compound & system & method & remark & result \\
\hline
gaseous ZnCpCl & name: chloro(cyclopentadienyl)zinc & G0W0@ωB97X-D3(BJ)//ωB97X-D3(BJ) & not checked against measurements & ionization energy of occupied level 8, counted from the highest, degenerate levels grouped 17.5 eV; ionization energy of occupied level 9, counted from the highest, degenerate levels grouped 18.4 eV; ionization energy of occupied level 10, counted from the highest, degenerate levels grouped 18.6 eV; ionization energy of occupied level 11, counted from the highest, degenerate levels grouped 23.1 eV; ionization energy of occupied level 12, counted from the highest, degenerate levels grouped 24.0 eV; ionization energy of occupied level 13, counted from the highest, degenerate levels grouped 27.7 eV \\
gaseous AlCl2(OMe) & name: dichloro(methoxo)aluminium & G0W0@ωB97X-D3(BJ)//ωB97X-D3(BJ) & not checked against measurements & ionization energy of occupied level 8, counted from the highest, degenerate levels grouped 16.9 eV; ionization energy of occupied level 9, counted from the highest, degenerate levels grouped 22.7 eV; ionization energy of occupied level 10, counted from the highest, degenerate levels grouped 25.3 eV; ionization energy of occupied level 11, counted from the highest, degenerate levels grouped 31.1 eV \\
gaseous GaCl2(NMe2) & name: dichloro(dimethylamido)gallium & G0W0@ωB97X-D3(BJ)//ωB97X-D3(BJ) & not checked against measurements & ionization energy of occupied level 8, counted from the highest, degenerate levels grouped 14.3 eV; ionization energy of occupied level 9, counted from the highest, degenerate levels grouped 15.0 eV; ionization energy of occupied level 10, counted from the highest, degenerate levels grouped 15.6 eV; ionization energy of occupied level 11, counted from the highest, degenerate levels grouped 15.9 eV; ionization energy of occupied level 12, counted from the highest, degenerate levels grouped 16.9 eV; ionization energy of occupied level 13, counted from the highest, degenerate levels grouped 20.6 eV \\
gaseous SiH3(NHMe) & name: (methylamino)silane & G0W0@ωB97X-D3(BJ)//ωB97X-D3(BJ) & not checked against measurements & ionization energy of occupied level 8, counted from the highest, degenerate levels grouped 22.1 eV; ionization energy of occupied level 9, counted from the highest, degenerate levels grouped 27.5 eV \\